r2SCAN on r2SCAN+rVV10 geometries gives an unsupported (0001) nanosheet of 7 cation layers taken from the wurtzite polymorph of ZnO (P6_3mc) (2 × 2, OH⁻ and H⁺ adsorbed on the positive and negative faces respectively, 2 of each per cell, 1 Be for Zn per 36 Å² cell in the outermost cation layer on the negative side) (remark: not checked against measurements) a solution energy (taking up wurtzite BeO and giving off wurtzite ZnO) of 0.359 eV per Be.
r2SCAN on r2SCAN+rVV10 geometries predicts that an isolated slab with 6 metal-atom layers built from bulk P21/c ZrO2 in the (-111) orientation (clean surfaces, 1 Be substituting for Zr and 1 O vacancy per 44 Å² cell, dopants in the surface cation layer) (remark: not checked against measurements) has a Be solution energy with wurtzite BeO as the Be source and monoclinic ZrO2 as the sink of 1.067 eV per Be and a doping-induced shift of the dopant-side vacuum level relative to the far-side vacuum level of 0.26 eV.
one-shot HSE06 on r2SCAN+rVV10 orbitals and geometries gives a free-standing (110) film of 6 cation layers cut from rutile (P42/mnm) TiO2 (2×1 cell, bare, doped with 1 Be for Ti and 1 O vacancy per 38 Å² cell, dopants in the outermost cation layer) (remark: not checked against measurements) a solution energy (taking up wurtzite BeO and giving off rutile TiO2) of 1.221 eV per Be.
r2SCAN+rVV10 predicts that an isolated slab with 6 metal-atom layers built from bulk P21/c Hf0.5Zr0.5O2 in the (-111) orientation (Hf and Zr in alternate planes, bare, 1 Be on Hf sites and 1 O vacancy per 44 Å² cell, dopants in the second cation layer) (remark: not checked against measurements; includes a move of the O vacancy to the surface) has a Be solution energy with wurtzite BeO as the Be source and monoclinic HfO2 as the sink of 2.577 eV per Be and a doping-induced shift of the dopant-side vacuum level relative to the far-side vacuum level of -0.27 eV.